Formula; System; Functional; Remark; Quadrupole coupling C_Q of ¹⁷O [MHz]; Field-gradient asymmetry η
low-density amorphous InGaZnO4 (5.24 g/cm³); "O atom (bonded to 1 In and 2 Ga; to 2 In and 2 Ga without the defect; 2.86 Å from the defect) at an O vacancy holding two H (charge 0; as two H on metals; the missing O was bonded to 2 In and 2 Zn; nearest metals Zn at 2.1 Å, In at 2.2 Å, Zn at 2.6 Å, In at 3.2 Å and Ga at 3.4 Å)"; DFT (r2SCAN); "such values missed their lab check; a learned potential made the glass; includes a lasting rearrangement of the glass; the sign means little, as η is near 1"; -2.79; 0.99